r²SCAN+rVV10 gives As2 Ca4 Se2 Te3 Zn4 [P-3m1, no. 164] a formation energy from the elements of -1.19 eV per atom.
r²SCAN+rVV10 predicts that RbTb2AsTe2 [P-3m1] has a B_0 of 44 GPa.
PBEsol gives a (10-16)-oriented surface of N4 Sc5 Zr5 [P-3m1, no. 164] a specific surface energy of 1.50 J/m².
the study of doping limits (r²SCAN, against HSE06's band edges) gives Ruddlesden–Popper Sr3Ti2O7 [I4/mmm] a p-type doping limit above the VBM of 1.29 eV and an n-type doping limit below the CBM of -1.34 eV.